According to r²SCAN+rVV10//rev-vdW-DF2, the reaction Ru(acac)3* → Ru(CH3C(O)CHC(CH2)O)(acac)2* + H* on Ru(0001) (acac: acetylacetonate) (remark: the same calculation in rev-vdW-DF2 missed its lab check) has an energy of the transition state relative to the gas-phase reactant of -3.75 eV.
According to optB88-vdW//rev-vdW-DF2, the elementary step *N2H4 → 2 *NH2 on Mo(110) in the presence of 2.7 preadsorbed CH2CHCH2 species per nm² (slab cell with a surface area of 1.12 nm²) (remark: the same calculation in rev-vdW-DF2 missed its lab check on clean surfaces' barriers; any barrier to entering the layer is left out) has an energy of the transition state relative to the gas-phase reactant of -1.04 eV.